[HSE06-D3(BJ)//r2SCAN+rVV10] Si(100)-(2×1), with one H on each dimer atom, etch step (*Si)2(*SiH)SiF + HF(g) + NH3(g) → (*Si)(*SiH)SiF2 + *SiH + NH3(g) (HF breaking the Si-Si back bond, with NH3 as the proton's relay), 1.18 nm² cell (remark: not checked against measurements): coadsorption energy of the two molecules before reaction (negative = bound) = -0.93 eV, E_rxn, isolated reactants to isolated products = -0.64 eV, reaction energy from the separated reactants to the adsorbed products, before desorption = -0.92 eV, energy to desorb the gaseous product = 0.28 eV
[HSE06 on r2SCAN geometries] amorphous InGaZnO4 with a low mass density of 5.53 g cm⁻³, Ga atom (bonded to 4 O at 1.82 to 1.90 Å), defect-free, melt-quenched sample 6 (remark: such values missed their lab check; a learned potential made the glass): ⁷¹Ga quadrupole coupling constant (C_Q) = 22.2 MHz
[PBEsol on HSE06 geometries] α-quartz silicon(IV) oxide (space group #154), Cr(Si) center, charge -2, spin 2, about C2 symmetry, nucleus: O with 1 Si at 1.56 Å and 1 Cr at 1.98 Å, 1.98 Å from the atom with the most spin, mean of 2 alike: ¹⁷O A_iso = 3.38 MHz, ¹⁷O anisotropic HFCC A_aniso (A∥ = A_iso + 2A_aniso) = 1.06 MHz, ¹⁷O quadrupolar coupling constant C_Q = -2.93 MHz, net unpaired spin inside the atomic Voronoi polyhedron = 0.079 electrons
[r2SCAN-D4//ωB97X-D3(BJ)] e + OsBr → Os+ + Br- + e (ion-pair production, gas phase) (remark: not checked against measurements; includes a large, rough spin-orbit shift): thermochemical threshold at 0 K = 8.31 eV
[r2SCAN+rVV10//rev-vdW-DF2] CH3OH/Ru(0001) adsorption system (remark: the same calculation in rev-vdW-DF2 missed its lab check): adsorbate binding energy (negative = attractive) = -0.92 eV, E_f [CH4(g)/H2O(g)/H2(g) reference] = 0.36 eV
[r2SCAN meta-GGA] Al at the coincidence interface of Cu(111) with Al-terminated wurtzite AlN(0001), lowest-energy site, one solute atom per 0.72 nm², 13:9 surface unit cell match, twist angle 13.9°, AlN strain -2.2% and -2.2% (remark: an idealized interface, with no sites tried inside the AlN): closest Al-Cu separation at the solute atom = 2.54 angstrom, q_Bader of the Al solute = 1.69 e, Voronoi polyhedral volume of the Al solute atom = 11.9 Å³
[LAK on r2SCAN geometries] a-In-Ga-O (cation ratio In:Ga = 1:2), O atom (neighbours Ga at 1.87 Å (which has 4 O), Ga at 1.88 Å (3 O), Ga at 2.05 Å (5 O); 3.03 Å from the defect) at an O vacancy (charge +1; the missing O was bonded to 2 Ga; nearest metals Ga at 1.7 Å, Ga at 1.9 Å, Ga at 2.6 Å, In at 3.3 Å and In at 3.6 Å) (remark: a learned potential made the glass; this form is never the stable one in HSE06): l = 0 component of the spin population in the atom's PAW augmentation sphere = 0.004 electrons, p-electron spin moment of the atom within its PAW sphere = 0.078 electrons
[r2SCAN+rVV10] CHF3 adsorbed on bare Mo(110), coverage 0.89 per nm², intact (remark: this method missed its lab check): electronic adsorption energy ΔE_ads, exothermic negative = -0.27 eV
[HSE06 + Boltzmann transport with a constant mean free path] Cu4Ge2Zr3 (space group #189), r2SCAN-relaxed structure (remark: the same calculation in r2SCAN missed its lab check): ordinary Hall coefficient for B ∥ a and ω_cτ ≪ 1 at 295 K (R_H < 0 for electrons) = -12.3 ×10⁻¹⁰ m³/C, low-field ordinary Hall coefficient R_H at 295 K for B ∥ c = -7.96 ×10⁻¹⁰ m³/C, ordinary ⟨R_H⟩ (295 K, B → 0, orientation average) = -10.9 ×10⁻¹⁰ m³/C
[DD-PBE0 on HSE06 geometries] β-Si3N4 (space group P63/m), C on N's site next to P on Si's site, charge +1, spin 1/2, on the N site with 3 Si at a mean 1.73 Å, about Cs symmetry, nucleus: N with 1 P at 1.66 Å and 2 Si at 1.78 Å, 2.77 Å from the atom with the most spin, mean of 2 alike: ¹⁴N isotropic hyperfine coupling constant = 3.58 MHz, dipolar hyperfine coupling T of ¹⁴N (A∥ = A_iso + 2T) = 1.28 MHz, C_Q(¹⁴N) = -3.18 MHz, net unpaired spin inside the atomic Voronoi polyhedron = 0.019 electrons
[r2SCAN meta-GGA] HfO2 (space group Pca21), B migration by the interstitial mechanism, path: the lowest for long-range travel along one line, charge -1 (remark: a rival form or path lies close; not checked against measurements): lowest principal value of the migration dipole tensor, P_saddle − ⟨P_ground⟩ with the ground state averaged over its orientations (positive when it dilates the lattice) = -2.5 eV, intermediate principal value of the saddle-point elastic dipole tensor relative to the orientation-averaged ground state (positive = expansive) = 3.8 eV, largest principal value of the saddle-point elastic dipole tensor relative to the orientationally averaged ground-state dipole tensor (positive for lattice expansion) = 16.5 eV
[r2SCAN+rVV10] Ti-substituted Pca2₁ Hf0.5Zr0.5O2, 12.5% of cation sites, zero external stress, one Hf14Zr14Ti4O64 SQS supercell, one domain, index 1 for the long axis and 3 for the polar axis, pointing along P relative to fluorite (remark: not checked against measurements; uncertain, as one strain is very soft): piezoelectric strain constant d31 = -10.4 pm/V, piezoelectric strain constant d32 = -2.9 pm/V, piezoelectric strain constant d15 = -7.0 pm/V, piezoelectric strain constant d24 = 7.7 pm/V
[r2SCAN+rVV10] adsorbed Rh cluster of size n = 5 on W(110), no reaction with the surface (remark: this method missed its lab check): energy of the heaped or upright form less the flat-lying form = 3.39 eV
[r2SCAN-D4//ωB97X-D3(BJ)] gas-phase dissociative ionization e⁻ + CuCp(OH2) → CuCp⁺ + H2O + 2 e⁻ (remark: not checked against measurements): thermochemical threshold at 0 K = 8.37 eV
[HSE06 hybrid DFT] monoclinic zirconium(IV) oxide (space group #14), N(O)-V(O) pair, global-minimum configuration found for each charge state (remark: not checked against measurements): minimum principal component of the elastic dipole tensor, charge state +1, Fermi level at the valence band maximum (positive for expansion) = -3.3 eV, intermediate principal value of the elastic dipole tensor (positive = expansive) for charge state +1, Fermi level at the VBM = 2.4 eV, largest eigenvalue of the defect force-dipole tensor at charge +1, with the Fermi level at the valence band edge (positive when the defect expands the lattice) = 3.2 eV
[ωB97M-V//ωB97X-D3(BJ)] Ru(CO)3⁺ + CO dissociation channel of isolated Ru(CO)4⁺ (remark: not checked against measurements; unsure, as CCSD(T) disagrees): dissociation energy D_0 = 1.63 eV
[ωB97M-V/C-PCM//B3LYP-D4] the aqueous oxidation of the Ge-Ge bond of GeH(GeH3)F-GeH3 (a cluster model of germanium) by H2O2, 3 further explicit waters, etchant at 1 mol/L, multistep oxidation (remark: this method missed its lab check; in ωB97M-V/SMD it lies below a neighboring minimum, so is no barrier from that side): Gibbs energy change at 25 °C on going from the separated reactants to transition state 1 (Ge-O formation accompanied by 2 H transfers) = 77.7 kJ mol⁻¹
[rev-vdW-DF2//r2SCAN+rVV10] rearranged form of bare C54-TiSi2(001), after adsorbing 0.6 Cl per nm², reaction HCl(g) → Cl(surface) + 1/2 H2(g), lateral cell area of 1.57 nm² (remark: not checked against measurements; a rebuilt layer, which a real surface needn't reach): integral reaction energy at this coverage, averaged from zero coverage = -1.75 eV
[HSE06 hybrid DFT] CuAu-ordered AlAs2Ga (space group #115), Cu(i) center, chemically ordered alloy (remark: a lower state may be missing; this method missed its lab check): highest thermodynamically stable charge state = 1 e, lowest stable charge state = 0.00 e
[transition-state theory on PBE0-D3(BJ)] gas-phase reaction Zr(NEt2)4 → ZrH(NEt2)3 + EtN=CHMe (remark: not checked against measurements; the saddle lies below the separated products): common logarithm of the unimolecular rate coefficient in the high-pressure limit (s⁻¹), 200 °C = -6.0, common logarithm of the unimolecular rate coefficient in the high-pressure limit (s⁻¹), 300 °C = -2.6, common logarithm of the unimolecular rate coefficient in the high-pressure limit (s⁻¹), 400 °C = -0.3
[ωB97M-V//ωB97X-D3(BJ)] gaseous BCl(OSiH3), name: chloro(siloxo)boron (remark: not checked against measurements): adiabatic IP = 6.26 eV
[LAK on r2SCAN geometries] non-crystalline In–Ga–Zn oxide with [In]:[Ga]:[Zn] = 1:4:1, O atom (neighbours Ga at 1.93 Å (which has 5 O), Ga at 1.96 Å (3 O), In at 2.19 Å (5 O); 2.74 Å from the defect) at an O vacancy holding two H (charge +1; as H2; the missing O was bonded to 3 Ga; nearest metals Ga at 1.9 Å, Ga at 2.4 Å, Ga at 2.8 Å, Ga at 3.0 Å and Ga at 3.2 Å) (remark: not checked against measurements; a learned potential made the glass; this form is never the stable one in HSE06): ¹⁷O isotropic hyperfine coupling constant = -68.9 MHz, principal ¹⁷O HFCC (smallest in magnitude) = -58.9 MHz, intermediate-magnitude principal value of the ¹⁷O hyperfine tensor = -59.3 MHz, oxygen-17 principal hyperfine parameter A of largest magnitude = -88.5 MHz
[r2SCAN+rVV10//rev-vdW-DF2] reaction Ni(PF3)4* → Ni(PF3)3* + PF3* on Al/Ni-terminated NiAl(110) precovered with 4.9 Al(CH3) per nm², simulation cell of 1.64 nm² in the surface plane (remark: the same calculation in rev-vdW-DF2 missed its lab check on clean surfaces' barriers; only an estimate, as no saddle converged; the clean surface's cell may differ in width): change in apparent activation energy relative to the clean surface, both measured from the gas phase = -1.08 eV
[ωB97M-V//PBE0-D3(BJ)] gas-phase reaction TeH(SMe) → Te + MeSH (remark: not checked against measurements; the products need a change of spin): one-step enthalpy of the transition state relative to the reactants at 298 K = 129.8 kJ mol⁻¹, ΔG^‡ for one step at 298 K, 1 bar = 131 kJ mol⁻¹, ΔG^‡ for one step at 500 K, 1 bar = 133 kJ mol⁻¹, ΔG^‡ for one step at 700 K, 1 bar = 135 kJ mol⁻¹